Calculated properties

At the r2SCAN+rVV10 level, orthorhombic TiMnFr₂S₄ (space group No. 70) shows an unsigned quadrupole coupling constant (QCC) of S of 3.62 MHz and a highest nuclear quadrupole resonance frequency of sulfur of 1.82 MHz.
According to r2SCAN, rhombohedral TlCdN₃O₆ (space group No. 146) has an effective mass of holes in the a–b plane of 1.8 m_e and a hole effective mass along c of 1.9 m_e.
According to r2SCAN, tetragonal Fe₅VTi₄ (space group No. 123) has a formation energy from the elements of -0.2 eV per atom.
At the r2SCAN level, cubic Ir₃Ge₇ (space group No. 229) shows a lightness (L*) of 75, an a* value of 1, a color parameter b* of -4 and a C* value in CIELAB color space of 4.
At the r2SCAN level, monoclinic Dy₃Si₃O₁₀F (space group No. 14) shows an electron DOS mass m_de of 0.51 m_e, an effective density of states in the conduction band at room temperature of 9.2e+18 per cm³, an energy separation to the next conduction band of 0.43 eV, a m_h of 7.8 m_e, a hole density-of-states effective mass of 11 m_e and an effective density of states in the valence band at room temperature of 8.8e+20 per cm³.
According to r2SCAN, monoclinic TiAg₃Br₂F₆ (space group No. 12) has a Br atomic magnetic moment μ(Br) of 0.12 μB.
At the r2SCAN+rVV10 level, monoclinic La₄GeSeS₂ (space group No. 10) shows a formation energy from the elements of -2.1 eV per atom.
At the r2SCAN level, La4Ga (space group P-421c) shows a density of states at the Fermi energy of 1.07 per eV per atom.
According to HSE06, monoclinic InIrH₆ (space group No. 5) has a computed bandgap energy of 3.5 eV.
According to r2SCAN, Heusler MnNi₂Ge (space group No. 225) has a bulk modulus of 174 GPa.
According to r2SCAN, trigonal Zn₂Pt₂Ca₃As₄ (space group No. 164) has a n(Pt 5d) per atom summed over filled states of 9.2, a Pt 5d-band center vs. E_F (occupied states) of -3.24 eV, a n(Zn 3d) per atom summed over filled states of 10, a Zn 3d-band center vs. E_F (occupied states) of -7.17 eV, a n(As 4s) per atom summed over filled states of 1.7 and an As 4s-band center vs. E_F (occupied states) of -11.11 eV.
At the r2SCAN level, trigonal ordered Ba₀.₂₅Ca₀.₇₅Al₂ (space group No. 156) shows a ħω_p (intraband, unscreened) of 4.18 eV, a minimum unscreened plasma energy over polarizations of 3.49 eV, a lowest-energy plasmon of 12.36 eV, a localised surface plasmon Q factor (−ε_1/ε_2) for 633 nm light of 0.28, a solar absorptance of an opaque sample of 33 % and a VLT (10 nm film) of 24 %.
According to r2SCAN + spin-orbit coupling, orthorhombic URaSi₂O₈ (space group No. 63) has an energy separation of the spin-split valence bands of 0.00 meV, a linear spin-splitting coefficient for holes of 0.00 eV Å, a spin splitting Δ_CB of 0.00 meV and a linear spin-splitting coefficient of the conduction band of 0.00 eV Å.
At the r2SCAN+rVV10 level, monoclinic TaKCl₆ (space group No. 15) shows an unsigned quadrupole coupling constant (QCC) of Ta of 30.3 MHz and a highest nuclear quadrupole resonance frequency of tantalum of 5.97 MHz.
According to r2SCAN+rVV10, monoclinic Bi₂BaS₄ (space group No. 9) has a shear modulus G of 14.3 GPa, a modulus of elasticity in tension of 36.6 GPa, a Poisson ratio of 0.28, a ρ of 6.03 g/cc, a bulk modulus B of 28.0 GPa and a universal anisotropy index (5G_V/G_R + K_V/K_R − 6) of 0.83.
At the r2SCAN+rVV10 level, RbCd2InBr6 (space group C2/c) shows an average Rb Bader charge of 0.86 e, an average Cd Bader charge of 1.06 e, an average In Bader charge of 0.74 e and an average Br Bader charge of -0.62 e.